First-principles data

A (1 1 0) slab of chalcopyrite CuInSe2 (6.1 Å thick) was studied in DFT-PBEsol, where its E_surf equals 0.4 J/m2. Within DFT-r2SCAN, a (11-20) slab of NbMoN2 [P-6m2] (5.8 Å thick) is found to have an E_surf of 2.4 J/m2. Within DFT-PBE, a (11-20) slab of CdSnTe3 [R3m] (8.7 Å thick) is found to have an E_surf of 0.0 J/m2. A (11-20) slab of PbSnSSe [R3m] (4.3 Å thick) was studied in DFT-PBE, where its E_surf equals 0.1 J/m2. A (1 0 0) slab of WRuN [P4/nmm] (7.1 Å thick) was studied in vdW-DF-C09 (remark: doubtful: it includes the strain energy of another functional's geometry), where its E_surf equals 3.4 J/m2. A (11-20) slab of PtCuSn2 [P-3m1] (4.1 Å thick) was studied in MACE-MPA-0 (machine-learned potential), where its E_surf equals 0.8 J/m2. A (0 1 0) slab of Na2CuF4 [P2_1/c] (13.8 Å thick) was studied in MACE-MPA-0 (machine-learned potential), where its E_surf equals 0.5 J/m2. A (11-20) slab of ordered MgS0.6Se0.4 [R3m] (4.1 Å thick) was studied in rSCAN (remark: doubtful: it includes the strain energy of another functional's geometry), where its E_surf equals 0.5 J/m2. Within CHGNet 0.3.0 (machine-learned potential), the (110) surface of rock-salt PbSe [Fm-3m] (19.8 Å film) is found to have an E_surf of 0.2 J/m2. The (10-10) surface of Cd3SSe2 [P-3m1] (10.2 Å film) was studied in DFT-PBEsol, where its E_surf equals 0.6 J/m2. A (1 1 0) slab of rock salt AlN (5.7 Å thick) was studied in SCAN (remark: doubtful: it includes the strain energy of another functional's geometry), where its E_surf equals 3.4 J/m2. Within PW91, the (001) surface of CoFe [Cmme] (7.9 Å film) (remark: doubtful: it includes the strain energy of another functional's geometry) is found to have an E_surf of 2.5 J/m2.